formula; symmetry; system; method; electronic density of states near the Fermi level (within about 0.4 eV) [states/eV per atom]
Sr2Ir4ZnSn3; P-4m2; neutral Ir_Sn (4-fold site), periodic cell with 30 atoms; PBEsol; 0.497